When BiAsSe3 (P21/m, no. 11) is calculated with AM05 (remark: doubtful), the average electron effective mass is 0.13 mₑ. When C8H26Al2N4 (P-1, no. 2) (at 1.5 GPa) is calculated with r2SCAN+D4, the average electron effective mass is 1.07 mₑ. When KRbCd2Ir2Cl12 (C2, no. 5) is calculated with PBEsol (remark: doubtful), the average electron effective mass is 4.20 mₑ. When Pb2NbIrO6 (Fm-3m) is calculated with HLE17 (remark: doubtful), the average electron effective mass is 0.39 mₑ. We ran LDA on K2TiBr6 (I4/m, no. 87) (remark: doubtful) and found that its average electron effective mass is 1.55 mₑ. We ran TASK on TlInMnSnI6 (R3) and found that its average electron effective mass is 0.39 mₑ. When Mg3Cd2ZnS6 (P3m1) is calculated with HSE06, the average electron effective mass is 0.25 mₑ. When FrAgCu2S2 (C2/c, no. 15) (P-1 ordering) is calculated with mBEEF (remark: doubtful), the average electron effective mass is 0.52 mₑ. When Zn4AlGaO7 (P63/mmc, no. 194) ((0001) biaxial strain, ε = -1.5%) is calculated with PBEsol, the average electron effective mass is 0.21 mₑ. We ran TASK on Cd4SSe3 (Pmm2) (on the lattice of Hg4SSe3) and found that its average electron effective mass is 0.16 mₑ. We ran EV93 on Ge2H2Cl4 (P21/c, no. 14) and found that its average electron effective mass is 3.08 mₑ. When CH7N7O4 (Pc, no. 7) ((001) biaxial strain, ε = +2.4%) is calculated with rVV10 (remark: doubtful), the average electron effective mass is 7.68 mₑ. We ran rev-vdW-DF2 on HfZr2S3Se3 (Cm, no. 8) ((001) biaxial strain, ε = +1.6%) (remark: doubtful) and found that its average electron effective mass is 0.65 mₑ. We ran TASK on CsSrCO3F (P-6m2, no. 187) ((11-20) biaxial strain, ε = -1%) and found that its average electron effective mass is 1.41 mₑ. When InVO4 (I41/a, no. 88) (in the ScVO4 lattice) is calculated with SCAN, the average electron effective mass is 1.26 mₑ. We ran PBEsol+D3(BJ) on Li5PO (P4/mmm, no. 123) and found that its average electron effective mass is 0.45 mₑ. When delafossite ScCuO2 (R-3m, no. 166) is calculated with r2SCAN-L, the average electron effective mass is 0.73 mₑ. When HfZr3SiO10 (R3m) is calculated with PBEsol, the average electron effective mass is 1.66 mₑ. We ran HSE06 on CdPb4Se5 (I4/mmm, no. 139) and found that its average electron effective mass is 0.21 mₑ. When spinel ZnGa2O4 (Fd-3m) is calculated with GLLB-SC, the average electron effective mass is 0.29 mₑ. When CsNa2As (Fm-3m, no. 225) is calculated with HSEsol, the average electron effective mass is 0.12 mₑ. When Sc4SnSb2Se (I-42m, no. 121) is calculated with HSE12s (remark: doubtful), the average electron effective mass is 1.17 mₑ. When Mg2TeSO8 (P-4m2, no. 115) is calculated with HSE06, the average electron effective mass is 0.91 mₑ. We ran HSE06 on a sheet of Ge2Bi2Se5 (-0.5% biaxial strain in its plane) and found that its average electron effective mass is 0.13 mₑ. We ran r²SCAN on AgMn2GaSe4 (I-42m, no. 121) (remark: not the ground state) and found that its average electron effective mass is 0.10 mₑ. We ran HSE06+D3 on alpha-KrF2 (I4/mmm, no. 139) (at 1 GPa) and found that its average electron effective mass is 1.05 mₑ. We ran HISS on C9H3BCl4F2N2 (P-1, no. 2) (at 3 GPa) and found that its average electron effective mass is 1.95 mₑ. When Al2SSe2 (I41md) (at 2 GPa) is calculated with TM, the average electron effective mass is 0.37 mₑ. We ran LAK on CO2 (Pa-3) and found that its average electron effective mass is 0.68 mₑ. We ran WC on Mg2Lu2O5 (P63/mmc, no. 194) and found that its average electron effective mass is 0.37 mₑ. We ran rVV10 on C10H12N2O8S2 (P-1, no. 2) (remark: doubtful) and found that its average electron effective mass is 5.07 mₑ. When PbCO3 (Pmmn, no. 59) (at 2 GPa) is calculated with HSE06, the average electron effective mass is 1.33 mₑ.